Computed values

According to r2SCAN, ZnCoIr₂ [P4mm, tetragonal] has a calculated band-gap energy of 0.0 eV.